Calculated properties

A surface Ni atom (bonded to 4 Si, and to Mg of the adsorbate; level with the adsorbate-free surface's top heavy atom) beside reacted MgCp2 (split into C5H5Mg (on Ni) and C5H5 (on Ni and Si)) on bare, unpassivated NiSi(010) (space group No. 62, Pnma setting, b shortest) (θ = 0.89 nm⁻²) was studied in r²SCAN+rVV10 (remark: the thin slab distorts; the surface is metastable, as it has a lower form; other products may be lower), where its min. Ni-Si bond distance equals 2.20 Å, its largest bonded Ni–Si distance equals 2.35 Å and its substrate–adsorbate bond distance d(Ni–Mg) equals 2.67 Å.